DFT results

1. α-phase Ga2O3 (space group R-3c) with 3.12% of the Ga atoms replaced by Ta (1.3×10²¹ cm⁻³), periodic array of neutral dopants, at the undoped r2SCAN lattice, site symmetry 1, no spin-orbit coupling: LAK on r2SCAN geometries (remark: not checked against measurements; another form is close in energy, and other methods may prefer it) mean energy of the third-lowest majority-spin Ta d conduction-band level relative to the VBM 5.26 eV, bottom of the third-lowest majority-spin Ta d level in the conduction band (above the valence band edge) 5.19 eV, top of the third-lowest majority-spin Ta d level in the conduction band (above the valence band edge) 5.32 eV, occupation of the third-lowest majority-spin Ta d level in the CB 0.0 %, share on Ta of the third-lowest majority-spin Ta d level in the conduction band 75 %